Calculated properties

We ran optB88-vdW//rev-vdW-DF2 on MoCl₄(g) = Mo(s) + 2 Cl₂(g) (remark: this method missed its lab check, putting depositions too far uphill) and found that its E_elec(products) − E_elec(reactants) is 4.15 eV, its ΔG_rxn (200 °C, each gas at 1 bar) is 3.67 eV, its ΔG_rxn (300 °C, each gas at 1 bar) is 3.58 eV and its ΔG_rxn (400 °C, each gas at 1 bar) is 3.48 eV.

When the reaction Ru(C2H5)Cp(CO)2(g) + 2 HCHO(g) → Ru(s) + 7/2 C2H2(g) + 4 CO(g) + 7/2 H2(g) is calculated with RPBE//rev-vdW-DF2 (remark: this method missed its lab check, putting depositions too far uphill), the E_elec(products) − E_elec(reactants) is 9.91 eV, the ΔG_rxn (200 °C, each gas at 1 bar) is 3.33 eV, the ΔG_rxn (300 °C, each gas at 1 bar) is 2.19 eV and the ΔG_rxn (400 °C, each gas at 1 bar) is 1.03 eV.